When RuCrN2 in P3m1, no. 156 (fixed RuWN2 cell) is calculated with DFT (PBE) (remark: doubtful), the avg. Fermi velocity v_F is 2.038 10⁵ m/s.
When CdSnSSe in Pmm2, no. 25 is calculated with DFT (PBE) (remark: doubtful), the avg. Fermi velocity v_F is 6.237 10⁵ m/s.
When MgAl3 in Cmmm, no. 65 is calculated with DFT (PBEsol) (remark: doubtful), the avg. Fermi velocity v_F is 9.984 10⁵ m/s.
We ran DFT (PBEsol) on MnCoPtPd in Pmmm, no. 47 (fixed MnCoPtNi cell) and found that its avg. Fermi velocity v_F is 2.805 10⁵ m/s and its max. atomic spin moment m_s is 2.834 μB.
We ran DFT (r2SCAN) on hcp Mg (remark: doubtful) and found that its avg. Fermi velocity v_F is 9.251 10⁵ m/s.
We ran DFT (PBE) on CsCl-type MgPd (remark: doubtful) and found that its avg. Fermi velocity v_F is 6.189 10⁵ m/s.
When SnZnS2 in P4/mmm is calculated with DFT (PBEsol), the avg. Fermi velocity v_F is 6.565 10⁵ m/s.
When AuYO2 in P4mm, no. 99 is calculated with DFT (r2SCAN), the avg. Fermi velocity v_F is 2.300 10⁵ m/s.
We ran DFT (r2SCAN) on AuSbTeSe in R3m (remark: doubtful) and found that its avg. Fermi velocity v_F is 8.888 10⁵ m/s.
We ran DFT (PBE) on In2NSb in R3m, no. 160 (remark: doubtful) and found that its avg. Fermi velocity v_F is 4.901 10⁵ m/s, its c-axis unscreened plasma energy is 2.605 eV and its bulk resistivity × MFP, c direction is 37.22 10⁻¹⁶ Ω m².
When AgScO2 in P4/mmm, no. 123 is calculated with DFT (LDA), the avg. Fermi velocity v_F is 2.200 10⁵ m/s.
We ran DFT (PBEsol) on Gd2SeP in R-3m (+0.5% biaxial strain in the (0001) plane) and found that its avg. Fermi velocity v_F is 4.120 10⁵ m/s, its max. atomic spin moment m_s is 6.764 μB, its strain energy per atom is 0.461 meV atom⁻¹ and its avg. in-plane stress (+ = tension) is 0.685 GPa.
When CuRu3 in R-3m, no. 166 (fixed CuAl3 cell) is calculated with rSCAN (remark: doubtful), the avg. Fermi velocity v_F is 4.316 10⁵ m/s.
We ran RPBE on WP in P63mc, no. 186 (remark: doubtful) and found that its avg. Fermi velocity v_F is 4.416 10⁵ m/s.
We ran DFT (LDA) on hcp Re in P63/mmc, no. 194 (ε_biax = +1.5% in the (0001) plane, all other strains zero) (remark: doubtful) and found that its avg. Fermi velocity v_F is 4.873 10⁵ m/s.
When PdTe2 in P-3m1, no. 164 is calculated with rSCAN (remark: doubtful), the avg. Fermi velocity v_F is 6.210 10⁵ m/s.
When B2 ZrRu (2 GPa) is calculated with DFT (PBE) (remark: doubtful), the avg. Fermi velocity v_F is 6.472 10⁵ m/s.
We ran DFT (r2SCAN) on In2Bi in P6/mmm, no. 191 and found that its avg. Fermi velocity v_F is 10.37 10⁵ m/s.
We ran WC on TaNbP2 in P3m1, no. 156 and found that its avg. Fermi velocity v_F is 2.201 10⁵ m/s.
We ran RPBE on HfTiSi2 in Cmmm, no. 65 (20 GPa) (remark: doubtful) and found that its avg. Fermi velocity v_F is 4.765 10⁵ m/s.
We ran DFT (PBEsol) on HfWSbP in Imm2 (+2.4% biaxial strain in the (001) plane) (remark: doubtful) and found that its avg. Fermi velocity v_F is 3.538 10⁵ m/s.
We ran DFT (PBE) on RuCoAl2 in Fm-3m, no. 225 and found that its avg. Fermi velocity v_F is 4.718 10⁵ m/s, its Hill shear modulus is 112.0 GPa, its aggregate Young's modulus Y (VRH) is 281.0 GPa, its elastic stiffness coefficient c11 is 322.2 GPa, its elastic stiffness coefficient c12 is 124.9 GPa and its elastic stiffness coefficient c44 is 121.9 GPa.
When Au3Sn in Pm-3m, no. 221 is calculated with DFT (r2SCAN) (remark: doubtful), the avg. Fermi velocity v_F is 9.288 10⁵ m/s.
We ran DFT (PBEsol) on L21 MnFe2Al (remark: not the ground state) and found that its avg. Fermi velocity v_F is 1.188 10⁵ m/s and its max. atomic spin moment m_s is 2.191 μB.